First-principles data

Compound & Symmetry & Case & Theory & Remark & Result \\
\hline
orthorhombic RhCo$_5$Ir$_3$ & Imm2 & - & DFT (PBEsol) & doubtful & average distance from Ir to its 12 nearest neighbors 2.561 Å \\
rhombohedral Ta$_2$NbWC$_4$ & R3m & (11$\bar{2}$0) surface, film thickness 7.8 Å & r2SCAN meta-GGA & - & work function 4.10 eV \\
Yb3Co & Pnma & (100) surface, 7.1 Å film & PET-OMat-S (machine-learned potential) & - & specific surface energy 1.02 J m-2 \\
ZnMoN2 & P63/mmc & (11-20) surface, 4.3 Å film & DFT (PBEsol) & - & specific surface energy 2.67 J m-2 \\
CsCaInBr6 & P312 & (11-20) surface, 10.8 Å film & r2SCAN meta-GGA & - & conduction band minimum below the vacuum level 4.00 eV \\
MgCd4SeTe4 & Cm & As substituting for Te (site 3 of 4), 1 in 12 & mBEEF & doubtful: it includes the strain energy of another functional's geometry & energy of substitution 2.04 eV \\
tetragonal ordered Ta$_{0.375}$Nb$_{0.625}$ & P4/mmm & (110) surface, film thickness 4.6 Å & HSE06 hybrid DFT & - & density of states N(E) averaged over approximately E$_F$ ± 0.2 eV 0.778 states/eV per atom \\
tetragonal ordered PbS$_{0.8}$Se$_{0.2}$ & I4/m & (001) surface, film thickness 11.9 Å & DFT (PBEsol) & - & specific surface energy 0.23 J m-2 \\
YSc7N8 & Fm-3m & neutral Sc vacancy (site 2 of 2), 32-atom cell, from the pure elements & optB86b-vdW & doubtful: it includes the strain energy of another functional's geometry & E$_f$ 9.97 eV \\
monoclinic Ca$_4$PBr$_5$ & C2/m & - & MACE-MPA-0 (machine-learned potential) & - & polycrystalline shear modulus in the Voigt-Reuss-Hill approximation 11.61 GPa; VRH-averaged elastic modulus E 28.75 GPa; ν$_H$ 0.238; aggregate compressional wave velocity V$_P$ 3.316 km/s; shear sound speed (polycrystalline) 1.944 km/s; Debye temperature Θ$_D$ from the average sound velocity 202.2 K \\
hexagonal tungsten ditelluride & P$\bar{6}$m2 & isolated sheet, 1-layer slab & LDA+SOC & - & conduction band minimum below the vacuum level 4.00 eV \\
cubic Sc$_2$CrH$_6$ & Fm$\bar{3}$m & (111) surface, film thickness 7.5 Å & HSE06 hybrid DFT & - & conduction band minimum below the vacuum level 1.84 eV \\
tetragonal Cu$_3$ScAl$_2$SiSe$_8$ & P$\bar{4}$ & - & PET-OMat-S (machine-learned potential) & - & elastic modulus C$_{44}$ 26.53 GPa; highest Γ-point phonon frequency of the simulation cell 404.7 cm^-1; Cu$_3$Sc$_3$SiSe$_8$–Cu$_3$Al$_3$SiSe$_8$ mixing energy (P$\bar{4}$ endmembers as reference) 4.257 meV/atom; ν$_H$ 0.326; aggregate compressional wave velocity V$_P$ 4.147 km/s; shear sound speed (polycrystalline) 2.108 km/s \\
MgCuSb & Cmc21 & neutral Li interstitial, 24-atom cell & r2SCAN meta-GGA & - & maximum displacement of a host atom from its unrelaxed position 0.232 Å \\
Cu3Au-type Ni$_3$Sn & - & tungsten substituting for tin, 1/8 substitution & PET-OMat-S (machine-learned potential) & - & energy of substitution 0.22 eV \\
Ca2VO3 & C2/m & Cr substituting for V, 1 in 8 & DFT (PBEsol) & - & net magnetic moment of the simulation cell (spin only) 1 μ_B; largest local magnetic moment (spin contribution) 3.142 μ_B \\